| Formula | Functional | Remark | log₁₀ of the upper-bound high-pressure-limit rate coefficient in s⁻¹ at 200 °C | log₁₀ of the upper-bound high-pressure-limit rate coefficient in s⁻¹ at 300 °C | log₁₀ of the upper-bound high-pressure-limit rate coefficient in s⁻¹ at 400 °C |
|---|---|---|---|---|---|
| gas-phase reaction [Zn(NEtMe)2]2 → 2 Zn(NEtMe)2 | a collision-limit estimate on ωB97M(2)//PBE0-D3(BJ) | not checked against measurements | 2.7 | 5.8 | 8.0 |